{"formula": "TaSn4Se10", "sg": "No. 164", "case": "neutral vacancy on the selenium sublattice (site 4 of 5), pure-element reservoirs, 45-atom supercell", "xc": "optB88-vdW", "remark": "doubtful: it includes the strain energy of another functional's geometry", "formation energy E_f [eV]": 0.89}
{"formula": "Hg2Zn5Te7", "sg": "No. 119", "case": "neutral native tellurium interstitial, pure-element reservoirs, 28-atom supercell", "xc": "PET-MAD-S 1.6 (machine-learned potential)", "formation energy E_f [eV]": 1.62}
{"formula": "NiCu5Al4", "sg": "Cm", "case": "neutral Cu vacancy (next to 6 Al, 4 Cu and 2 Ni), 30-atom cell, from the pure elements", "xc": "DFT-LDA", "remark": "doubtful: it includes the strain energy of another functional's geometry", "formation energy E_f [eV]": 1.14}
{"formula": "TiMo3S6Se2", "sg": "No. 6", "case": "neutral vacancy on the molybdenum sublattice (site 3 of 3), pure-element reservoirs, 24-atom supercell", "xc": "rVV10", "remark": "doubtful: the cell, or its vacuum, may be too small for this result", "formation energy E_f [eV]": 5.28}